DFT results

r2SCAN run on Ta₂Fe₇ [Fmmm] finished: DOS at EF = 0.49 per eV per atom
r²SCAN+U run on LiInMo₃O₈ [P3m1] finished: ∂Eg/∂p = 1.2 meV/GPa, calculated derivative of the band gap with respect to ln V = -0.21 eV, calculated logarithmic volume derivative of the minimum direct bandgap = -0.26 eV, incompressibility K = 186 GPa
r2SCAN run on Li₅ScPd₆ [Cmmm] finished: plasma energy ħω_p = 5.62 eV, vF,rms = 8.82 ×10⁵ m/s, ρ·λ = 14.5 ×10⁻¹⁶ Ω m², ωp,min = 5.08 eV, maximum plasma frequency = 5.93 eV, best-axis ρλ = 13.0 ×10⁻¹⁶ Ω m²
r²SCAN+rVV10 run on C₃H₁₀CdCl₂O₂S [Pna2₁] finished: mh* along c = 3.8 m_0, effective mass of holes in the a direction = 24 m_0
r2SCAN run on AgIn [P2₁/m] finished: elastic stiffness C46 = 7.1 GPa
r2SCAN run on TaV2Al [P4/mmm] finished: DOS at EF = 0.25 per eV per atom
r2SCAN run on Ba3Au4In4 [Immm] finished: resistivity × MFP, worst axis = 33.0 ×10⁻¹⁶ Ω m²
r2SCAN run on PbZr4(PO4)6 [R-3] finished: 6s-projected electron count per Pb site in the occupied bands = 1.9, centroid of the occupied Pb 6s PDOS (E_VBM = 0) = -5.18 eV, 6p-projected electron count per Pb site in the occupied bands = 0.7, centroid of the occupied Pb 6p PDOS (E_VBM = 0) = -3.26 eV, 4d-projected electron count per Zr site in the occupied bands = 1.7, centroid of the occupied Zr 4d PDOS (E_VBM = 0) = -3.77 eV